Q: What does PBEsol give for GeTi3O8 [#160] (+1.2% biaxial strain in the (0001) plane) (remark: doubtful)?
A: The hole effective mass (harmonic mean over directions) is 1.542 m0.

Task: estimate the PBE result for SnSi7C8 [#160].
Answer: hole effective mass (harmonic mean over directions) 0.622 m0

Task: estimate the GLLB-SC result for a nanosheet of SnBa2GeSe4.
Answer: hole effective mass (harmonic mean over directions) 0.258 m0

Task: estimate the GLLB-SC result for Ga2SeS [#187] (-3.6% biaxial strain in the (0001) plane, other dimensions held).
Answer: hole effective mass (harmonic mean over directions) 0.437 m0

Task: estimate the AM05 result for ScNbO4 (scandium niobate) [#65] (+1.2% shear strain between [100] and [001]).
Answer: hole effective mass (harmonic mean over directions) 2.178 m0, strain-induced change in total energy 0.635 meV atom⁻¹ and shear component of the stress tensor 1.421 GPa

Task: estimate the r2SCAN result for GeWO5 [#107] (remark: doubtful).
Answer: hole effective mass (harmonic mean over directions) 1.405 m0

Q: What does PBEsol give for Y3TaO7 [Cmcm]?
A: The hole effective mass (harmonic mean over directions) is 1.732 m0.

Q: What does PBEsol give for AlY3O6 [#8] (-2.4% biaxial strain in the (001) plane) (remark: doubtful)?
A: The hole effective mass (harmonic mean over directions) is 3.362 m0.